CdI2-type magnesium iodide
functional: HSE
calculated Eg: 4.5 eV

Zn4H2SCl4 in Cmc21
functional: HSE
calculated Eg: 5.3 eV

half-Heusler NbCoSn
functional: HSE
calculated Eg: 1.4 eV

LaNiO2(AsO4) in P21/m
functional: r²SCAN
calculated Eg: 1.3 eV

(H3O)NO3 in R-3
functional: HSE
calculated Eg: 5.6 eV

tungsten oxide tetrafluoride in I4
functional: HSE
calculated Eg: 6.3 eV

thallium lutetium scandium telluride Tl2LuSc5Te10 in C2/m
functional: HSE
calculated Eg: 1.2 eV

Ge2SiN4 in P21/m
functional: HSE
calculated Eg: 4.4 eV

Ba3Al6Ge2O16 in P1
functional: HSE
calculated Eg: 5.5 eV

scheelite-type barium molybdate in I41/a, start: r²SCAN
functional: GW (G0W0 from r2SCAN)
calculated Eg: 6.6 eV
measured: optical gap = 4.47 eV (scheelite, powder, ball-milled 30 min at 850 rpm, crystallite size 27 nm, UV-Vis absorption)

BeCdGe2As4 in I-4
functional: HSE
calculated Eg: 1.0 eV

Sc-Hf-Au compound Sc2HfAu6 in I4/mmm
functional: GGA-PBEsol
calculated Eg: 0.0 eV

antimony(III) sulfide in R-3m
functional: DD-r2SCANH with spin-orbit coupling
calculated Eg: 0.7 eV
measured: Sb2S3 (Pnma): band gap = 1.7 eV (0 K)

B3O3N in R32
functional: HSE
calculated Eg: 5.9 eV

Ba2Pb(TeO3)3 in P3
functional: HSE
calculated Eg: 3.1 eV

Ag-Ga compound AgGa3 in R-3m
functional: r²SCAN
calculated Eg: 0.0 eV

lithium magnesium arsenide LiMgAs in F-43m
functional: HSE
calculated Eg: 2.1 eV

ordered Mg0.5Zn0.5S in I-42d
functional: HSE
calculated Eg: 3.9 eV

ordered Hg0.5Cd0.5Te in I-42d
functional: HSE
calculated Eg: 0.7 eV

mercury vanadium oxide HgVO3 in P-1
functional: HSEsol
calculated Eg: 3.0 eV

BeAl2O4 in Pnma
functional: GW (G0W0 from r2SCAN)
calculated Eg: 10.0 eV
measured: band gap = 9.0 eV (chrysoberyl, single crystal)

calcium cadmium antimonide CaCd2Sb2 in P-3m1
functional: HSE
calculated Eg: 0.8 eV

Cs3InAs2 in P21/c
functional: HSE
calculated Eg: 1.3 eV

Li2TaNbIr2Ga2 in R3m
functional: HSE
calculated Eg: 1.2 eV

magnesium selenite in Pnma
functional: HSE
calculated Eg: 5.6 eV

Te9S in P3121
functional: HSE
calculated Eg: 1.1 eV

MgTaN2 in R-3m
functional: r²SCAN
calculated Eg: 0.0 eV

GaHfNbO6 in P21/c
functional: HSE
calculated Eg: 5.2 eV

Ga2OF4 in P-1
functional: HSE
calculated Eg: 5.3 eV

Mg2ZnSb2 in P3m1
functional: r²SCAN
remark: without spin-orbit coupling
calculated Eg: 0.2 eV

Mg2Zn3O8H8Br4Cl2 in P-1
functional: r2SCAN+rVV10
calculated Eg: 1.9 eV

NiPd3O8 in R-3m
functional: HSE
calculated Eg: 2.9 eV